Simulation summary

When Ag substituting for Hg in Cu2HgO4 (I41/a) (1 in 4) is calculated with DFT (PBEsol), the cell spin magnetic moment is 0.999 μB and the highest spin moment of any atom is 0.283 μB.
We ran DFT-LDA on Bi substituting for Te in W2Se3Te (Pmm2) (1 in 4) (remark: doubtful: the moment doesn't fit the electron count, so bands are partly filled on this k-mesh) and found that its cell spin magnetic moment is 0.607 μB and its highest spin moment of any atom is 0.120 μB.
We ran r2SCAN meta-GGA on ruthenium replacing aluminum in 2H delafossite copper aluminum oxide (dopant: Ru, 12.5%) and found that its cell spin magnetic moment is 1 μB and its highest spin moment of any atom is 0.693 μB.
When niobium replacing lutetium in fergusonite lutetium tantalate (C2/c) (site fraction 1/4) is calculated with DFT (PBEsol), the cell spin magnetic moment is 1.997 μB and the highest spin moment of any atom is 1.196 μB.
We ran DFT (PBEsol) on nitrogen replacing oxygen (next to 2 La, 1 Lu and 1 Y) in trigonal La3Y2LuO9 (P3m1) (dopant: N, 11.1%) and found that its cell spin magnetic moment is 1 μB and its highest spin moment of any atom is 0.690 μB.
We ran r²SCAN+D3(BJ)-ATM on gallium replacing cadmium (site 5 of 5) in orthorhombic Cd5ZnSe5Te (Pmm2) (site fraction 1/10) (remark: doubtful) and found that its cell spin magnetic moment is 0.111 μB and its highest spin moment of any atom is 0.028 μB.
When Ag substituting for Cd (site 4 of 6) in Cd2STe (Pm) (1 in 12) is calculated with r2SCAN meta-GGA (remark: doubtful: the moment doesn't fit the electron count, so bands are partly filled on this k-mesh), the cell spin magnetic moment is 0.555 μB and the highest spin moment of any atom is 0.090 μB.
We ran LDA+U on lithium replacing gallium in corundum-type gallium oxide (site fraction 1/16) and found that its cell spin magnetic moment is 2 μB and its highest spin moment of any atom is 0.261 μB.
When chlorine replacing selenium (next to 1 Pt and 2 Sn) in monoclinic VSn2PtSe8 (P2/m) (site fraction 1/16) is calculated with HSE06+D3(BJ), the cell spin magnetic moment is 3.254 μB and the highest spin moment of any atom is 1.913 μB.
We ran DFT (PBEsol) on a neutral lanthanum vacancy (site 1 of 2) in trigonal La3FeAl2O9 (P-3m1) (supercell size: 45 atoms) and found that its cell spin magnetic moment is 6 μB and its highest spin moment of any atom is 1.593 μB.
We ran r2SCAN meta-GGA on Sn substituting for P (next to 4 Al) in In2Al3P3As2 (Cm) (11.1% Sn) and found that its cell spin magnetic moment is 1 μB and its highest spin moment of any atom is 0.172 μB.
When iron replacing gallium (site 2 of 3) in monoclinic In3Ga3AlAs7 (Cm) (site fraction 1/9) is calculated with DFT (PBEsol) (remark: doubtful: the moment doesn't fit the electron count, so bands are partly filled on this k-mesh), the cell spin magnetic moment is 4.218 μB and the highest spin moment of any atom is 3.065 μB.